Calculated properties

At the r²SCAN on r²SCAN+rVV10 geometries level, a C atom (in C8H12Pt; bonded to 3 C) of reacted Pt(MeCp)Me3 (split into C9H15Pt (on N and Si) and H (on N)) on bare β-Si3N4(0001) (coverage 0.67 per nm²) (remark: the surface is metastable, as it has a lower form; other products may be lower) shows a ground-state partial charge on C from Bader analysis of -0.03 e.